First-principles data

At the transition-state theory with Eckart tunneling on PBE0-D3(BJ)//ωB97X-D3(BJ) level, the gas-phase oxidative addition of N2H4 to the Rh amidinate Rh(Me-amd)(CO)2 to give Rh(Me-amd)(NH2)2(CO)2 (Me-amd: N,N'-dimethylacetamidinate) (remark: the same calculation in ωB97M-V missed its lab check on rates; spin-contaminated; may be far slower at low pressure) shows a log10 of the high-pressure-limit rate constant (cm³ molecule⁻¹ s⁻¹) at 100 °C of -43.5, a log10 of the high-pressure-limit rate constant (cm³ molecule⁻¹ s⁻¹) at 200 °C of -37.5, a log10 of the high-pressure-limit rate constant (cm³ molecule⁻¹ s⁻¹) at 300 °C of -33.5 and a log10 of the high-pressure-limit rate constant (cm³ molecule⁻¹ s⁻¹) at 400 °C of -30.7.

At the HSE06 on r2SCAN geometries level, Mg on Si's site at the Si core of the Lomer edge dislocation in cubic SiC (F-43m) (Burgers vector 1/2⟨110⟩, line along ⟨110⟩, glide plane (001), core structure: 5/7 ring, one defect per 12.3 Å of line) (remark: the same calculation in r2SCAN missed its lab check in Si; the crystal between the cell's cores is strongly sheared) shows a defect–dislocation interaction energy, attraction counted as positive, Fermi energy 0.34 eV above the valence band edge of 1.92 eV and a defect–dislocation interaction energy, attraction counted as positive, Fermi energy 2.18 eV above the valence band edge of 1.71 eV.

At the r²SCAN level, a Ga atom (bonded to 4 O; 3.19 Å from the defect) at interstitial H (charge -1; as a hydroxyl; nearest metals Zn at 2.1 Å, Zn at 2.3 Å, Zn at 2.4 Å, In at 2.5 Å and In at 2.7 Å) in amorphous phase of In-Ga-Zn-O with 2:1:3 cation stoichiometry (remark: such values missed their lab check; a learned potential made the glass; the structure isn't a minimum in HSE06; metals trap two of the electrons, and in HSE06 such forms are almost never as stable as charge +1; includes a lasting rearrangement of the glass) shows a quadrupole interaction constant C_Q of the ⁷¹Ga nucleus of 13.2 MHz and an asymmetry parameter of the nuclear quadrupole interaction of 0.39.

According to r2SCAN+rVV10, Ti-doped t-Hf0.25Zr0.75O2 (P42/nmc, 3.12% Ti on cation sites) (cell and ions relaxed to zero stress, single Zr24Hf7TiO64 SQS cell) (remark: not checked against measurements) has a smallest pseudocubic lattice constant of 5.068 angstrom, an intermediate axis length of the pseudocubic unit cell of 5.069 angstrom and a length of the longest pseudocubic cell edge of 5.195 angstrom.